Calculations on an O vacancy near the interface of amorphous ZrO2 on amorphous Al2O3 (3.1 Å into the amorphous Al2O3 from interface 2, at a site bonded to 3 Al) with hybrid DFT (HSE06) (remark: one site in one model; a metastable level; this method missed its lab check) yield a +1/0 trap level above the valence band edge of amorphous ZrO₂ of 3.67 eV, an E_c − E(+1/0), amorphous ZrO₂ of 1.39 eV, a +1/0 trap level above the valence band edge of amorphous Al₂O₃ of 3.38 eV and an E_c − E(+1/0), amorphous Al₂O₃ of 2.06 eV.

With TASK, we obtain for hydrogen interstitial near the heterointerface of an amorphous ZrO₂ film on amorphous SiO₂ (1.3 Å into the amorphous SiO2 from interface 1, bonded to 1 O at charge +1, bonded to 1 Si at charge -1) (remark: one site in one model; its depth differs with its charge; the same calculation in HSE06 missed its lab check) a +1/-1 trap level above the valence band edge of amorphous ZrO₂ of 3.27 eV.